Calculated properties

1. Ga1 Ir1 Sc1 (space group P-6m2, hexagonal): mBEEF electronic density of states near the Fermi level (within about 0.2 eV) 0.515 states/eV per atom, Fermi velocity averaged over the Fermi surface 5.002 10⁵ m/s
2. NbRuAl (space group Cmcm), on the lattice of ZrRuAl: HSE06 electronic density of states near the Fermi level (within about 0.2 eV) 0.355 states/eV per atom
3. Ti3Co2Ir3 (space group P-62m), -3.6% uniaxial strain along [0001]: AM05 electronic density of states near the Fermi level (within about 0.2 eV) 1.012 states/eV per atom
4. WMoTiC3 (space group P-6): r²SCAN+rVV10 electronic density of states near the Fermi level (within about 0.2 eV) 0.686 states/eV per atom
5. AgCuIn (space group I4mm): optB86b-vdW electronic density of states near the Fermi level (within about 0.2 eV) 0.260 states/eV per atom, Fermi velocity averaged over the Fermi surface 11.85 10⁵ m/s
6. Ti2AlN (space group P63/mmc), +2% uniaxial strain along [1-100], other dimensions held: HLE17 electronic density of states near the Fermi level (within about 0.2 eV) 0.538 states/eV per atom
7. MoIr3 (space group P63/mmc): HSE06 (remark: doubtful) electronic density of states near the Fermi level (within about 0.2 eV) 0.429 states/eV per atom
8. Ca1 Ir1 Rh3 Y1 (space group R3m, rhombohedral), +3.6% shear deformation between [0001] and [1-100]: PBEsol electronic density of states near the Fermi level (within about 0.2 eV) 0.826 states/eV per atom, ΔE vs. the undeformed cell 4.135 meV per atom, σ_shear 2.091 GPa